Computed values

At the DFT (r2SCAN) level, the (133) surface of Fe2Pd6Cu (Fmmm) shows a surface energy of 1.61 J/m².
According to DFT (PBEsol), a (01-15) slab of Be₃AlTi₄N₇ (P3m1, #156) has a surface energy of 1.99 J/m².
According to DFT (r2SCAN), a (1 0 2) slab of Na₂ZnSn₄Ge (I-42d, #122) has a surface energy of 0.62 J/m².
According to r2SCAN+rVV10, a (01-13) slab of KPrSnSe₃ (P3m1, #156) has a surface energy of 0.44 J/m².
According to r2SCAN+rVV10, a (1 0 0) slab of Mg₂SnSe₄ (Pnma, #62) has a surface energy of 0.44 J/m².
According to DFT (r2SCAN), a (2 1 1) slab of BaSrTiSnO₆ (F-43m, #216) has a surface energy of 1.30 J/m².
According to DFT (r2SCAN), a (1 1 0) slab of CuZn₂GaSe₄ (I-4, #82) (remark: may be polar) has a surface energy of 0.51 J/m².
At the DFT (r2SCAN) level, a (1 0 0) slab of RuSb₂Te (P2₁/c, #14) shows a surface energy of 0.84 J/m².